DFT results

InKO₂ in R3̄m, #166 / DD-r2SCANH with spin-orbit coupling / DD-r2SCANH minimum direct gap minus fundamental gap 0.15 eV
TaCuK₂Se₄ in Fddd, #70 / DD-r2SCANH with spin-orbit coupling / DD-r2SCANH minimum direct gap minus fundamental gap 0.08 eV
KCu2TaSe4 in Ama2 / DD-r2SCANH with spin-orbit coupling / DD-r2SCANH minimum direct gap minus fundamental gap 0.03 eV